## rhombohedral scandium orthoaluminate (ScAlO3) in R3m, (11-20)-oriented surface, 9.6 Å film
DFT-PBEsol results
calculated band gap: 3.9 eV

## WMoTe4 in C2/m, sheet, 2 layers
RPBE results
IP: 4.6 eV

## monoclinic Ge2Si2TiZr in P2, tungsten on the zirconium site (WZr) (next to 6 Ge and 4 Si), 1 in 4
PET-MAD-S 1.6 (machine-learned potential) results
substitutional energy: 1.1 eV

## trigonal Cd5S6Zn in P3m1, selenium on the sulfur site (SeS) (site 3 of 6), 1 in 18
HSEsol results
calculated maximum gap around the Fermi energy: 2.056 eV
calculated energy separation between the highest filled and lowest empty states: 2.056 eV

## orthorhombic titanium monosilicide (TiSi) in Cmmm, (100)-oriented surface, 7.2 Å film
DFT (LDA) results
remark: doubtful: it includes the strain energy of another functional's geometry
E_surf: 1.9 J m⁻²

## AgCd in P-6m2, (11-20) surface, 9.0 Å film
DFT-PBE results
remark: doubtful
electronic density of states near the Fermi level (within about 0.2 eV): 0.335 states/eV per atom

## trigonal AsGa2P in P3m1, neutral arsenic antisite on the phosphorus site (AsP) (site 3 of 3), 36-atom cell, from the pure elements
revPBE results
remark: doubtful: it includes the strain energy of another functional's geometry
defect formation enthalpy ΔH_f: 0.3 eV

## monoclinic CdMgO4Zn2 in Pm
DFT-PBE results
remark: doubtful
average ε_∞: 5.330